Calculated properties

| Compound | Symmetry | Method | Remark | Mixing energy relative to AgCuSb and AgCuBi in the F$\bar{4}$3m structure [meV/atom] |
|---|---|---|---|---|
| Ag2Cu2BiSb | P-4m2 | WC | doubtful: it includes the strain energy of another functional's geometry | 0.328 |